Calculated properties

With r2SCAN+rVV10, we obtain for CsGdZnTe3 [Cmcm] an electron effective mass m* of 2.50 mₑ.
With r2SCAN+U+rVV10, we obtain for LiMn3Br8 [R-3m] a mean net atomic charge of Li from Bader analysis of 0.90 e, a mean net atomic charge of Mn from Bader analysis of 1.38 e and a mean net atomic charge of Br from Bader analysis of -0.63 e.